Calculated properties

crystal & symmetry & case & functional & remark & result \\
\hline
Mg$_{2}$Y$_{3}$ & P4/mmm & - & r²SCAN & - & lattice constant a 3.762 Å; lattice constant c 20.48 Å \\
CdIn2GeAs4 & I-42m & (100) surface, 15.1 Å film & PBEsol+D3 & - & work function 3.83 eV \\
Ga2Al6N5P3 & Cm & Sn substituting for P (site 1 of 3), 1 in 9 & HSE & - & density of states within about 0.4 eV of the Fermi level 0.084 states/eV per atom \\
D019 WIr$_{3}$ & - & (10$\bar{1}$0) surface, 14.3 Å thick & DFT-LDA & doubtful: it includes the strain energy of another functional's geometry & surface energy 3.90 J/m2 \\
Sr$_{3}$Ir$_{4}$Ga$_{4}$ & I$\bar{4}$2m & substitutional Sn on the Ga site (Sn$_\text{Ga}$), 1 of 12 replaced & optB88-vdW & doubtful: it includes the strain energy of another functional's geometry & substitution energy 0.60 eV \\
Zr$_{3}$FeAl$_{3}$Si$_{2}$ & P$\bar{6}$2m & - & r²SCAN & - & density of states within about 0.2 eV of the Fermi level 0.597 states/eV per atom \\
Mg$_{3}$ZnSn$_{2}$O$_{8}$ & Imm2 & neutral missing O atom (v$_\text{O}$) (next to 1 Mg, 2 Sn and 1 Zn), 28-atom supercell, referenced to the pure elements & DFT-LDA & doubtful: it includes the strain energy of another functional's geometry & formation energy 4.76 eV \\
BaVNiAs$_{2}$ & I$\bar{4}$m2 & (100) surface, 7.9 Å thick & r²SCAN & - & net magnetic moment 0.21 μB/atom \\